Formula; Symmetry; Functional; Remark; Excess enthalpy over a mechanical mixture of Pm-3n Ti3Ir and Pm-3n Zr3Ir [meV per atom]
ZrTi2Ir; Ama2; GGA-PBEsol; doubtful: the cell and its end members may not have kept one structure; 41.22